DFT results

Formula; Case; Method; Remark; Smallest bond length d(O–Hf) [Å]; Length of the longest oxygen–hafnium bond [Å]; Substrate–adsorbate bond distance d(O–Hf) [Å]
hydroxylated m-HfO₂(1̄11) slab with 2.3 singly coordinated and 2.3 bridge-bonded OH groups per nm² of surface; "surface O atom (bonded to 3 Hf, and to Hf of the adsorbate; 1.2 Å below the adsorbate-free surface's top heavy atom) beside the adsorbed product of the step O-H* + Hf(NEt2)4 → O-Hf(NEt2)3* + HNEt2, coverage = 0.76/nm2"; r²SCAN+rVV10; the product may have lower forms; 2.19; 2.28; 2.24